1. Y2PtTe (R3m), (11-20) surface plane, 6.2 Å film: HSE (remark: doubtful: the gap is so narrow that the bands may be crossed or inverted) theoretical energy gap 0.11 eV
2. ordered Hf0.75Zr0.25S1.75Se0.25 (P3m1), iodine at the sulfur position (site 1 of 7), 1 in 28: rVV10 (remark: doubtful) total magnetic moment per cell 0.113 μB, largest on-site spin moment 0.017 μB
3. HfZr5TiN7 (Cm): r²SCAN DOS within ~0.4 eV of E_F 0.339 states/eV per atom
4. Ir4Pt5 (I4/mmm), (110) surface plane, 11.7 Å film: HSE (remark: doubtful: it includes the strain energy of another functional's geometry) surface energy γ 3.02 J m-2
5. Au7Ag2 (P-31m): EAM (force field) elastic constant C44 26.49 GPa, Hill-averaged Poisson ratio 0.406, longitudinal sound speed in the polycrystalline material 3.335 km s⁻¹, isotropic aggregate V_S 1.326 km s⁻¹, elastic Debye temperature θ_D 174.5 K
6. CdHg2STe2 (C2), neutral Te vacancy, 24-atom cell, from the pure elements: r2SCAN+D4 (remark: doubtful: it includes the strain energy of another functional's geometry) formation energy E_f 1.50 eV
7. CaCu2Si (P6_3/mmc): r2SCAN+rVV10 DOS within ~0.2 eV of E_F 0.349 states/eV per atom
8. Ba3Cu3Si2 (R-3m), neutral vacancy on the barium sublattice (14-fold site), 32-atom cell: TASK DOS within ~0.4 eV of E_F 0.291 states/eV per atom
9. V6RuPd (Pm-3), neutral vacancy on the ruthenium sublattice, 32-atom cell: GGA-PBEsol DOS within ~0.4 eV of E_F 1.134 states/eV per atom
10. Zn3Se2Te (P3m1), bromine at the selenium position (site 1 of 2), 1 in 8: HSE theoretical width of the largest electronic gap close to E_F 1.295 eV, theoretical energy gap between occupied and unoccupied states 0.000 eV
11. InSbS (C2/m): optB86b-vdW (remark: doubtful: it includes the strain energy of another functional's geometry) formation enthalpy -0.36 eV per atom
12. MgMnAu2 (P4/mmm): MACE-MPA-0 (machine-learned potential) bulk elastic modulus 94 GPa
13. In3NAsSb (Cm), neutral vacancy on the indium sublattice (site 2 of 3), 36-atom cell, from the pure elements: HSE (remark: doubtful: it includes the strain energy of another functional's geometry) formation energy E_f 2.21 eV
14. Ba2LaTaO6 (R-3), magnesium at the barium position, 1 in 6: r²SCAN energy of substitution 2.19 eV
15. Y3GaSe2 (Immm): r2SCAN+rVV10 DOS within ~0.2 eV of E_F 0.205 states/eV per atom
16. C38-type MnAlGe, nickel at the aluminum position, 1 in 8: MACE-MPA-0 (machine-learned potential) energy of substitution 0.60 eV